Computed values

optB88-vdW//rev-vdW-DF2 run on Al(N(CH3)2)Cp adsorbed on Al-terminated Ni2Al3(10-11) (remark: the same calculation in rev-vdW-DF2 missed its lab check) finished: formation energy w.r.t. Al(s) + CH4(g) + NH3(g) + H2(g) = 5.08 eV
r2SCAN+rVV10//rev-vdW-DF2 run on SiH3SiHSiH3 adsorbed on Si-terminated tetragonal MoSi2(112) precovered with 2.4 (CH3)3CN per nm², 1.65 nm² cell (remark: the same calculation in rev-vdW-DF2 missed its lab check on clean surfaces; the layer rearranges into a higher form than its reference, and a lower one may exist) finished: E_form using SiH4 gas and H2 gas as references = -0.58 eV